Calculated properties

We ran DD-PBE0 on HSE06 geometries on the Al–H complex (Al_Hf–Hᵢ) in ferroelectric orthorhombic HfO₂ (charge -1, spin 1/2, about C1 symmetry, nucleus: Hf with 7 O at 2.03 to 2.27 Å, 5.91 Å from the atom with the most spin) (remark: this charge is never the stable one; the electron may be partly the host's own) and found that its net spin on the atom (in its Voronoi cell) is 0.004 electrons.
We ran PBEsol on HSE06 geometries on the Be–Ti complex (Be_Si–Ti_Si) in 4H-SiC (4H polytype, charge -1, spin 1/2, on the hexagonal site of Si and the quasi-cubic site of Si, about C1 symmetry, nucleus: Si with 4 C at 1.86 to 1.90 Å, 1.86 Å from the atom with the most spin, the 3rd highest in isotropic coupling's size of 3 such) and found that its net spin on the atom (in its Voronoi cell) is 0.008 electrons.